DFT results

| formula | space group | theory | theoretical electronic band gap [eV] | experiment |
|---|---|---|---|---|
| monoclinic NbO2F | Cc | HSE06 | 4.0 | NbO2F (ReO3 type, Pm-3m): optical gap 3.1 eV (diffuse reflectance) |